DFT results

| Formula | Space group | Theory | ΔHf [eV atom⁻¹] |
|---|---|---|---|
| Cd4ZnHgTe6 | Pm | PET-OMAD-S (machine-learned potential) | -0.33 |